DFT results

Within PET-OMat-S (machine-learned potential), Pt3Hg3ZnSn (space group Pmm2) (remark: without LO-TO splitting) is found to have a highest-frequency Γ mode without LO–TO splitting of 183 cm^-1.
Within DFT-LDA, CoFe2Ni2Pd3 (space group Pmmm, No. 47) is found to have a net magnetic moment μ of 1.2 μ_B/atom.
Within rev-vdW-DF2, 2H-chromium diselenide (+1% (0001) biaxial strain) is found to have a volume of 19 Å3/atom.
Al4GaN5 (space group R3m, No. 160) (-1.6% (0001) biaxial strain) was studied in GGA-PBEsol, where its volume equals 10 Å3/atom.
AgAu2In2 (space group P3m1, No. 156) (+4.5% (0001) biaxial strain) was studied in PBE+D3(BJ), where its ε_⊥ (normal to the (0001) plane) equals -7.721 %.
C3Li2Sn2 (space group R3m, No. 160) was studied in PET-OMat-S (machine-learned potential), where its volume equals 14 Å3/atom.
wurtzite ZnTe (space group P63mc) was studied in MACE-MPA-0+D3(BJ) (machine-learned potential), where its lowest optical-branch frequency at the BZ center (negative for an imaginary mode) equals 36.70 cm^-1.
Within MACE-MPA-0 (machine-learned potential), alpha′-CoFe (-1% (001) biaxial strain) is found to have a strain energy per atom of 2.189 meV atom⁻¹ and a mean in-plane stress σ_∥ (positive = tensile) of -2.966 GPa.
Within r²SCAN, Hf2N (space group P42/mnm) (at 8 GPa) is found to have a volume of 15 Å3/atom.
GeSbScSe5Sn (space group P3m1, No. 156) (+2% (0001) biaxial strain) was studied in rVV10, where its ε_⊥ (normal to the (0001) plane) equals -1.686 %.
Within DFT-LDA, hcp rhodium (space group P63/mmc, No. 194) is found to have a density of electronic states g(E) within roughly 0.2 eV on either side of the Fermi level of 1.566 states/eV per atom and a mean magnitude of the group velocity on the Fermi surface of 4.015 10⁵ m/s.
Within GGA-PBE, CdMg5O6 (space group C2/m, No. 12) is found to have a volume of 10 Å3/atom.
Within SevenNet-l3i5 (machine-learned potential), a 2D sheet of GaSbSe3 is found to have a lowest optical-branch frequency at the BZ center (negative for an imaginary mode) of -45.62 cm^-1.
Within GGA-PBE, CGeSiSn (space group Pmm2, No. 25) is found to have a volume of 18 Å3/atom.
Within DFT-LDA, a sheet of TiSe2 is found to have a work function φ of 5.5 eV.
Li2TiMoO6 (space group R3) (+1.5% biaxial strain in the (11-20) plane) was studied in GGA-PBE (remark: doubtful), where its electron effective mass equals 1.78 m_0.